DFT results

Formula, Space group, Case, Method, Remark, Result
"slab model of the tetragonal HfO2 (100) surface (P42/nmc, free-standing, 8 cation layers)", -, "indexed on a 3.6 × 3.6 × 5.2 Å cell, with 2 × (O replaced by 2 F) on each face per 37 Å² cell", one-shot HSE06 on r2SCAN+rVV10 orbitals and geometries, "not checked against measurements; it may have no barrier to the lower form; rough, as the bare film leaves this phase; only metastable", "oxygen-to-fluorine substitution energy of the bare film per O replaced by 2 F (reactant HF, byproduct H2O, negative if favorable) -1.857 eV"
clean Cu(111) surface, -, "I atom (bonded to Hf, and to 3 Cu of the surface; one of 2 alike) of intact adsorbed HfI4, coverage 1.14 per nm²", r2SCAN+rVV10, -, d_I-Hf 2.91 Å; shortest I–Cu bond length to the surface 2.84 Å; longest I–Cu(surf) bond length 2.94 Å; height above the topmost non-hydrogen atom of the adsorbate-free surface 2.5 Å
InGaZnO4 (amorphous), -, "O atom (bonded to 2 In and 2 Zn at 1.99 to 2.20 Å), defect-free, quenched sample 2", r²SCAN, such values missed their lab check; a learned potential made the glass, NQCC C_Q for ¹⁷O 2.96 MHz; η (EFG) 0.18
CHF3 on an isolated monolayer of MoS2, -, "coverage 0.72 per nm², intact", HSE06-D3//r2SCAN+rVV10, not checked against measurements, adsorbate binding energy Eb (more negative = stronger binding) -0.19 eV
Li4Ba3Bi4, Immm, "r2SCAN structure, axes a < b < c", LAK, "without dispersion, so weakly bound layers or chains may lie too far apart", "specific Sharvin conductance, (001) plane 0.0181 ×10¹⁵ S/m²; specific Sharvin conductance, (100) plane 0.0573 ×10¹⁵ S/m²; specific Sharvin conductance, (010) plane 0.0935 ×10¹⁵ S/m²; specific Sharvin conductance, (110) plane 0.0739 ×10¹⁵ S/m²; specific Sharvin conductance, (101) plane 0.0557 ×10¹⁵ S/m²; specific Sharvin conductance, (011) plane 0.0864 ×10¹⁵ S/m²"
the Al adatom on fcc Al(100), -, ideal cut, RPBE, not checked against measurements, E^f with respect to bulk 0.38 eV
Σ41 (540)[001] symmetric tilt grain boundary in bcc W, -, -, PBEsol, the same calculation in r2SCAN missed its lab check, excess energy of the grain boundary per unit area 1.854 J/m^2
reaction CHFI(g) + e⁻ → CHI⁺(g) + F⁻(g) + e⁻, -, -, r2SCAN-D4//ωB97X-D3(BJ), not checked against measurements, thermochemical reaction threshold ΔE(0 K) 10.23 eV
"Si0.5Ge0.5(100)-(2×1), with one H on each dimer atom", -, "reaction aniline → NHPh* + H* (by N-H scission, opening one of the surface's Si-Ge bonds), 1.22 nm² cell, gas at 10 Pa", transition-state theory on HSE06-D3(BJ)//r2SCAN+rVV10, r2SCAN+rVV10 missed its lab check on sticking probabilities; one random arrangement of the alloy, "Arrhenius activation energy at 250 °C, relative to the adsorbed state 0.91 eV; common logarithm of the forward reaction rate coefficient (per second, from the adsorbed state) at 250 °C 2.5; log10 kr (reverse reaction, kr in s⁻¹) at 250 °C 2.7; log₁₀ of the forward reaction rate per surface site (s⁻¹) at 250 °C, back reaction ignored -5.5"
bare Ru(0001), -, "reaction [C5H6O2]H* + TiCl4 → [C5H6O2]TiCl3* + HCl at a full inhibitor layer of acetylacetone (enol) (bound by Hacac → C5H7O2* + ½ H2; 2.5 per nm²), 1.57 nm² cell", optB88-vdW//r2SCAN+rVV10, not checked against measurements; the top may be a constrained point on the way into the layer, TS energy relative to separated reactants -0.65 eV
HfSiO4, I41/amd, "Ge on Hf's site, in its lowest form at each charge", r²SCAN, not checked against measurements, "lowest principal value of the elastic dipole tensor for q = -2, EF = E_VBM (positive = expansive) 15.9 eV; intermediate principal value of the elastic dipole tensor (positive = expansive) for charge state -2, Fermi level at the VBM 15.9 eV; largest principal value of the elastic dipole tensor in charge state -2 with the Fermi level at the VBM (positive for lattice expansion) 19.3 eV"
gaseous TiCl2(NEtMe)⁺, -, "rearranged, cation of: dichloro(ethylmethylamido)titanium", ωB97M-V//ωB97X-D3(BJ), -, lowest-energy spin multiplicity 1
reaction Ni(CH2CHCH2)(Cp)* → Ni(CH2CHCH2)* + (Cp)* on Al/Ni-terminated NiAl(110), -, -, harmonic transition-state theory on rev-vdW-DF2, this method missed its lab check on barriers; the saddle is mainly another motion than the bond's breaking, "log10 kf(200 °C) in s⁻¹ 0.2; log10 kf(300 °C) in s⁻¹ 2.3; log10 kf(400 °C) in s⁻¹ 3.8; log10(k_rev/s⁻¹) at 300 °C, per site at unit coverages -4.7; log10 of the probability of reaction per surface impingement from the gas at 300 °C -9.5"
CCHCH2CCCHCHC* dissociation into CCH2CHC* and CCHCHC* on Ir(111), -, -, harmonic transition-state theory on optB88-vdW//rev-vdW-DF2, the same calculation in rev-vdW-DF2 missed its lab check on barriers, "log10 kf(200 °C) in s⁻¹ -3.0; log10 kf(300 °C) in s⁻¹ -0.1; log10 kf(400 °C) in s⁻¹ 1.9; log10(k_rev/s⁻¹) at 300 °C, per site at unit coverages 0.8"
"surface-bound Hf(N(CH3)2)(NH) on HfN (100), Hf/N-terminated", -, -, rev-vdW-DF2, this method missed its lab check; the program warned about an electronic state, "formation energy ΔEf with respect to solid hafnium and gaseous CH4, NH3 and H2 -0.46 eV"
extra Cu atom in phosphosilicate glass with one P to eight Si, -, "charge +2, Fermi level at mid-gap, mean over cells' lowest sites", HSE06 on r2SCAN geometries, not checked against measurements; the glass is a bond-switching model, formation energy with μ_Cu set to the energy of an isolated Cu atom 0.19 eV